RhSi [No. 62], I interstitial, alternative low-energy site, I kicks out a host Si atom and occupies its site, coordinated by 6 Rh and 3 Si, 0.10 Å from the nearest ideal Si position, with host Si displaced off-lattice by PBEsol on rescaled r2SCAN geometries (remark: not checked against measurements; the lowest interstitial has a host atom off its site, which may take a high barrier to reach; the small cell strains the interstitial, raising its energy) → energy relative to the most stable r2SCAN site (I with 6 Rh and 4 Si neighbors, host Si displaced off the lattice sites) excluding zero-point energy 0.04 eV
Ni₃Al [No. 221], I interstitial, another low site, I takes a site of Al and pushes that atom out, I next to 11 Ni, one Al atom moved from its own site to a site of Ni, host Ni displaced off the lattice sites, 0.32 Å from the nearest ideal Al site by DFT-r2SCAN (remark: not checked against measurements; run without spin, though r2SCAN would give the crystal moments; the lowest interstitial has a host atom off its site, which may take a high barrier to reach; the small cell strains the interstitial, raising its energy) → relative energy (above r2SCAN's most stable site, which has I next to 12 Ni, one Al atom moved from its own site to a site of Ni, host Ni displaced off the lattice sites; without zero-point energy) 0.02 eV
Ta [No. 136], H interstitial, other low-energy H position, CN = 4 (Ta), 1.87 Å to the nearest regular Ta lattice site by DFT-r2SCAN (remark: not checked against measurements) → energy relative to the most stable r2SCAN site (H with 4 Ta neighbors) excluding zero-point energy 0.13 eV
Ni2Al3 [P-3m1], interstitial I, another low site, I next to 6 Al and 4 Ni, host Al/Ni displaced off the lattice sites, 0.71 Å from the nearest ideal Al site by PBEsol on rescaled r2SCAN geometries (remark: not checked against measurements; the lowest interstitial has a host atom off its site, which may take a high barrier to reach) → energy relative to the most stable r2SCAN site (I with 6 Ni and 6 Al neighbors, host Al displaced off the lattice sites) excluding zero-point energy 0.11 eV
Ta₂N [No. 162], He interstitial, alternative low-energy configuration, He coordinated to 4 Ta and 3 N, 1.44 Å from the closest Ta site of the defect-free lattice by PBEsol on rescaled r2SCAN geometries (remark: not checked against measurements) → energy above the r2SCAN ground-state configuration (He coordinated by 3 Ta and 3 N, ZPE not included) 0.25 eV